Simulation summary

When interstitial H next to interstitial H in diamond-cubic Ge (Fd-3m) (at the measured lattice, charge 0, Cs symmetry, local vibrational mode: the 4th highest of 4, mainly a rattling of the whole H2 molecule) is calculated with r²SCAN (remark: the cell may be too small), the harmonic vibrational wavenumber is 658 cm⁻¹ and the harmonic LVM frequency ω after D substitution of both H atoms in the defect is 469 cm⁻¹.

We ran PBEsol at r²SCAN's lattice on the complex formed by Si-site C and Si-site B in alpha-quartz silica (P3221, trigonal) (charge 0, C1 symmetry, local vibrational mode: the 2nd highest of 6) (remark: its lab check passed, but had no case like this) and found that its harmonic vibrational wavenumber is 1351 cm⁻¹.

We ran GGA-PBEsol on the band of the Si-Cl stretch of Cl bonded to Si (mixed with the motion of the slab's own bonds; one mode per cell) at the reacting site before the step Cl* + H* → HCl(g) (with one atom from each of two neighbouring top atoms that aren't dimerised (SiH-Cl and SiH-H); each site atom also has an outer H) on otherwise H-passivated Si(001)-(2×1) surface (2.4 nm² cell) and found that its ω_harm is 521 cm⁻¹.

We ran HSE06 at r²SCAN's lattice on C on O's site next to Nb on Hf's site in monoclinic HfO2 (P21/c) (charge -1, at a 4-fold site of O, C1 symmetry, local vibrational mode: the only one, mainly a stretch of Nb-C) (remark: its lab check passed, but had no case like this) and found that its harmonic vibrational wavenumber is 933 cm⁻¹.

We ran ωB97X-D3(BJ) on gaseous SbI2⁻ (triplet, anion of: antimony diiodide) (remark: a ground state's spin is unsure) and found that its ω_1 (harmonic, 4 modes in ascending order) is 10 cm⁻¹, its ω_2 (harmonic, 4 modes in ascending order) is 23 cm⁻¹, its ω_3 (harmonic, 4 modes in ascending order) is 116 cm⁻¹ and its ω_4 (harmonic, 4 modes in ascending order) is 130 cm⁻¹.

When the band of the twist of NH2 bonded to N and Ru (mixed with the rock of NH2 bonded to N and Ru; one mode per cell) at the reacting site after the step N2H4 → NHNH2* + H* (N2H4 dissociates at a bond to H) on uncovered (0001) face of ruthenium (1.0 nm² cell) is calculated with GGA-PBEsol (remark: such values missed their lab check in r2SCAN+rVV10; the product may have lower forms), the ω_harm is 1179 cm⁻¹.

When Si-site C in β-silicon nitride (charge -2, C1 symmetry, local vibrational mode: the 2nd highest of 2 found about its light atoms, in a phonon gap) is calculated with r²SCAN (remark: its lab check passed, but had no case like this; the defect has a further local mode, which wasn't calculated; may lie within the host's longitudinal optical band), the harmonic vibrational wavenumber is 766 cm⁻¹ and the harmonic frequency with ¹³C substituted for ¹²C at the defect C atom is 759 cm⁻¹.

When the band of the bend of OH bonded to two Al and Hf (mixed with the rock of CH3 bonded to O; the highest in wavenumber of 3 such; one mode per cell) at the reacting site after the step O-H* + Hf(MeCp)2Me(OMe) → O-Hf(MeCp)2(OMe)* + CH4 on hydroxylated alpha-Al2O3 (0001) carrying 15.3 × 10¹⁴ bridging OH/cm² (1.4 nm² cell) is calculated with GGA-PBEsol (remark: such values missed their lab check in r2SCAN+rVV10; the product may have lower forms), the ω_harm is 1116 cm⁻¹.

We ran ωB97X-D3(BJ) on gaseous SiClI2⁻ (singlet, anion of: chlorodiiodosilyl radical) and found that its ω_1 (harmonic, 6 modes in ascending order) is 72 cm⁻¹, its ω_2 (harmonic, 6 modes in ascending order) is 107 cm⁻¹, its ω_3 (harmonic, 6 modes in ascending order) is 142 cm⁻¹, its ω_4 (harmonic, 6 modes in ascending order) is 299 cm⁻¹, its ω_5 (harmonic, 6 modes in ascending order) is 315 cm⁻¹ and its ω_6 (harmonic, 6 modes in ascending order) is 432 cm⁻¹.

We ran PBEsol at r²SCAN's lattice on the complex formed by a H interstitial and the Si vacancy in 4H-silicon carbide (P63mc, hexagonal) (4H polytype, charge -1, C3v symmetry, local vibrational mode: the highest of 3, mainly a stretch of C-H) (remark: the ground state's spin is unsure) and found that its harmonic vibrational wavenumber is 2894 cm⁻¹.

When the band of the wag of SiH2 bonded to two Si (mixed with the twist of SiH2 bonded to two Si; one mode per cell) at the reacting site after the step Si2H6(g) → Si2H5* + H* (at the two atoms of one dimer (bare Si and bare Si)) on clean Si0.75Ge0.25(001)-2×1 (2.4 nm² cell) is calculated with GGA-PBEsol (remark: the product may have lower forms), the ω_harm is 606 cm⁻¹.

We ran r²SCAN on the complex formed by a F interstitial and Ga-site Al in wurtzite gallium nitride (charge +1, Cs symmetry, local vibrational mode: the 3rd highest of 7, mainly a stretch of N-F) (remark: may lie within the host's longitudinal optical band) and found that its harmonic vibrational wavenumber is 766 cm⁻¹.

When the band of the symmetric Hf-Cl stretch of Cl bonded to Hf (one mode per cell) at the reacting site after the step HfCl4 → HfCl3* + Cl* on bare Al(111) (1.1 nm² cell) is calculated with GGA-PBEsol (remark: such values missed their lab check in r2SCAN+rVV10; the product may have lower forms), the ω_harm is 350 cm⁻¹.

When gaseous CoH2F⁻ (quartet, anion of: fluorodihydridocobalt) is calculated with ωB97X-D3(BJ) (remark: a structure keeps a stray imaginary mode), the ω_2 (harmonic, 6 modes in ascending order) is 363 cm⁻¹, the ω_3 (harmonic, 6 modes in ascending order) is 498 cm⁻¹, the ω_4 (harmonic, 6 modes in ascending order) is 581 cm⁻¹, the ω_5 (harmonic, 6 modes in ascending order) is 1403 cm⁻¹ and the ω_6 (harmonic, 6 modes in ascending order) is 1433 cm⁻¹.

When gaseous RhO(OH)⁺ (doublet, cation of: hydroxooxorhodium) is calculated with ωB97X-D3(BJ), the ω_1 (harmonic, 6 modes in ascending order) is 163 cm⁻¹, the ω_2 (harmonic, 6 modes in ascending order) is 457 cm⁻¹, the ω_3 (harmonic, 6 modes in ascending order) is 751 cm⁻¹, the ω_4 (harmonic, 6 modes in ascending order) is 774 cm⁻¹, the ω_5 (harmonic, 6 modes in ascending order) is 1023 cm⁻¹ and the ω_6 (harmonic, 6 modes in ascending order) is 3744 cm⁻¹.

We ran PBEsol at r²SCAN's lattice on interstitial H in rutile GeO2 (P42/mnm) (charge +1, Cs symmetry, local vibrational mode: the 3rd highest of 4, a bend or wag of H across its bond to O) and found that its harmonic vibrational wavenumber is 953 cm⁻¹.